Computed values

compound  case  functional  remark  shift on doping of the lowest level into which the conduction band edge splits [eV]  spectral weight of the lowest level into which the conduction band edge splits [%]  shift on doping of the second-lowest level into which the conduction band edge splits [eV]  spectral weight of the second-lowest level into which the conduction band edge splits [%]
GaSb (F-43m) with Ge on 1.56% of the Ga sites (2.7×10²⁰ cm⁻³)  periodic array of neutral dopants, at the undoped r2SCAN+rVV10 lattice, no spin-orbit coupling  LAK on r²SCAN geometries  not checked against measurements; the conduction band edge is ill-defined  -0.250  32  0.028  62